Calculated properties

At the DFT (PBEsol) level, neutral V_{Mo} in WMoP3As (No. 8) (36-atom simulation cell, with respect to the elemental phases) shows a defect formation energy of 3.3 eV.
At the PET-MAD-S 1.6 (machine-learned potential) level, neutral Nb_{Hf} in HfNbN2 (No. 51) (32-atom simulation cell, with respect to the elemental phases) shows a defect formation energy of 1.1 eV.
According to MACE-MPA-0 (machine-learned potential), a neutral H interstitial in InGaAl2O6 (Cm) (30-atom cell, from the pure elements) has a defect formation energy of 0.1 eV.
At the DFT (PBE) level, neutral B_{i} in MgPt2In3 (No. 160) (24-atom simulation cell, with respect to the elemental phases) shows a defect formation energy of 2.3 eV.
According to DFT (PBE), neutral Sn_{Ge} (site 2 of 5) in SnGe5 (No. 156) (24-atom cell, Ge-rich growth conditions) has a defect formation energy of -0.1 eV.
At the DFT (LDA) level, neutral Cd_{Te} in Cd3ZnS2Te2 (No. 35) (32-atom simulation cell, with respect to the elemental phases) (remark: doubtful: it includes the strain energy of another functional's geometry) shows a defect formation energy of 2.3 eV.
According to DFT (PBEsol), neutral V_{O} in HfSiO4 (No. 216) (24-atom simulation cell, with respect to the elemental phases) (remark: doubtful) has a defect formation energy of 6.1 eV.
According to PBE+D3(BJ), a neutral Ta vacancy (site 1 of 3) in Ta3MoSe8 (P1) (24-atom cell, from the pure elements) has a defect formation energy of 4.0 eV.